According to r²SCAN, Ni6TlAlN2 (P4/mmm) has a c33 of 300.4 GPa and a c44 of 53.04 GPa.